DFT results

adsorbate-free Ir(111), surface Ir atom (bonded to 9 Ir, and to Al of the adsorbate; level with the adsorbate-free surface's top heavy atom) beside intact adsorbed AlMe2(OiPr), 0.98 nm⁻² coverage by RPBE ΔSCF on r2SCAN+rVV10 geometries (remark: its lab check passed, but had no case like this; partly dissociated, with a bond stretched by over 18%) -> Ir 4f7/2 binding energy (referenced to the Fermi level, calibrated to one measured line) 60.29 eV, XPS chemical shift of Ir 4f7/2 from the substrate component -0.51 eV